First-principles data

r2SCAN meta-GGA predicts that an O atom (bonded to 1 In and 2 Ga; 3.48 Å from the defect) at interstitial H (charge +1; as a hydroxyl; nearest metals Ga at 2.5 Å, Ga at 2.6 Å, In at 2.8 Å, Ga at 2.8 Å and In at 2.9 Å) in amorphous In-Ga oxide (In:Ga = 1:5) (remark: not checked against measurements; a learned potential made the glass; without the cell's charged background, about 0.2 eV higher per unit of positive charge; with the core hole its sign may differ) has an O 1s BE shift (initial state only) vs. mean O BE of the defect-free film of 0.17 eV and an O 1s binding energy shift without final-state effects, relative to the same atom in the absence of the defect of 0.06 eV. r2SCAN meta-GGA predicts that an additional Sb atom dissolved in a-SiC:H (42% H) (charge 0, mean over cells' lowest sites) (remark: this method missed its lab check; the glass is a bond-switching model) has a distance from Sb to its nearest neighbor of 2.03 Å. GGA-PBEsol predicts that the band of the antisymmetric Si-H stretch of SiH3 bonded to Si (one mode per cell) at the reacting site after the step Si2H6(g) → Si2H5* + H* (at two neighbouring top atoms (bare Si and bare Si)) on otherwise hydrogen-terminated Si(111) surface (1.2 nm² cell) (remark: the product may have lower forms) has a ν̃_harm of 2159 cm^-1. HSE06 hybrid DFT predicts that the sulfur-lithium pair (S_O–Li_Ga) in monoclinic gallium oxide (in its lowest form at each charge) (remark: not checked against measurements) has a thermodynamic transition level ε(0/-2) relative to the valence band maximum at a hydrostatic volumetric strain of -1.5% of 2.560 eV, a thermodynamic transition level ε(0/-2) relative to the valence band maximum at a hydrostatic volumetric strain of +1.5% of 2.516 eV, a CTL (0/-2) referenced to the valence band edge, -2% in-plane biaxial strain on (001) of 2.572 eV, a CTL (0/-2) referenced to the valence band edge, +2% in-plane biaxial strain on (001) of 2.417 eV and a thermodynamic transition level ε(0/-2) relative to the valence band maximum, uniaxial stress along [100] giving +1% strain of 2.562 eV. rev-vdW-DF2 predicts that an ordered monolayer of the alcohol C12H26O (R-OH → RO* + H*, R = dodecyl, H* on a surface anion) on adsorbate-free AlN(10-10) (2.59 molecules per nm², 2 per cell) (remark: this kind of calculation missed its lab check) has a molecular layer thickness, taken as the vertical distance from the uncoated surface's top atom to the layer's top atom, H not counted of 8.4 Å. DD-PBE0 on HSE06 geometries predicts that the aluminum-aluminum pair (Al_B–Al_B) in h-boron nitride (at the measured lattice, charge +1, spin 1/2, about C2 symmetry, nucleus: N with 3 B at 1.43 to 1.47 Å, 2.42 Å from the atom with the most spin, mean of 2 alike) has a ¹⁴N isotropic hyperfine coupling constant of 4.13 MHz, a ¹⁴N dipolar HFCC A_dip (A∥ = A_iso + 2A_dip) of 1.88 MHz, a CQ(¹⁴N) of 0.58 MHz and a N↑ − N↓ in the atom's Voronoi cell of 0.028 electrons. ωB97M-V//ωB97X-D3(BJ) gives the gas-phase dissociation Cr(CO)5(CNMe) → Cr(CO)4(CNMe) + CO (CNMe: methyl isocyanide) (remark: not checked against measurements) a bond dissociation energy at 0 K of 1.62 eV. rev-vdW-DF2 gives Co(tmeda)Cl adsorbed on Co(0001) (tmeda: tetramethylethylenediamine) (remark: a pose with a barely broken bond is lower; some starts fell apart, so it may be short-lived) a net Bader charge of the adsorbate of -0.06 e, a ΔΦ_ads at an area of 1.33 nm² per adsorbate of -1.49 eV and a highest unscaled harmonic adsorbate frequency ω_max of 3051 cm^-1.